Sc4IrCu2Zn intermetallic in R-3m was studied in r²SCAN, where its unit cell dimension a equals 4.599 angstrom and its lattice parameter c equals 22.59 angstrom.

Within HISS, a slab cut parallel to the (001) plane of nickel platinum fluoride (Ni2PtF8) (thickness ≈ 8 Å, indices referred to the ordered cell, H substituted for the outermost F) is found to have an ionization potential (IP) of 8.80 eV.

Within r2SCAN+SOC, Zn substituting for In in La6In2NO in Fm-3m (1 in 8) (remark: doubtful: it includes the strain energy of another functional's geometry) is found to have an energy of substitution of 1.41 eV.

Neutral oxygen at an interstitial site (O_i) in Si in C2/m (54-atom host supercell) was studied in PBEsol, where its computed widest gap in the density of states around EF equals 0.479 eV and its computed electronic gap between occupied and empty levels equals 0.479 eV. In the lab, undoped Si (diamond-type) shows a band gap of 1.1 eV (indirect).